Simulation summary

compound & space group & method & calculated minimum direct band gap [eV] \\
\hline
ZrSi3O8 & P2/m & r2SCAN0 & 4.053 \\